DFT results

Crystal, Case, Theory, Remark, net unpaired spin on all chromium atoms combined [electrons], net unpaired spin on all germanium atoms combined [electrons]
diamond-cubic germanium, "chromium at a substitutional site, experimental lattice constants, -1 charge state, S = 3/2, approximate C_3v symmetry", DD-PBE0 on HSE06 geometries, may be spin-contaminated; sensitive to the k-mesh, 3.41, -0.41